Calculations on initially bare CoSi2(111), ending in a Si-Co-Si trilayer, after adsorbing 12.8 H per nm² (1.10 nm² cell) with r²SCAN+rVV10 yield a no. of broken back bonds (whole cell) of 0.0.